Simulation summary

Task: estimate the HSE06 ΔSCF on r2SCAN+rVV10 geometries result for an O atom (bonded to C, and to Si of the surface) of intact adsorbed HCOOH on surface of dried amorphous SiO2, with exposed Si atoms under strain and 1.4 free OH per square nanometre (surface coverage 0.69 nm⁻²) (remark: its lab check passed, but had no case like this; one small patch, and a learned potential made the glass; the surface is metastable, as it has a lower form; at best metastable, as a reacted form is lower; less sure, as electrons probably drifted into a level that the hole pulls down).
Answer: binding energy Eb of the oxygen 1s level with respect to the vacuum level of the surface without adsorbates (calibrated to one measured line) 541.02 eV and EB(O 1s) − EB(substrate O 1s) 2.86 eV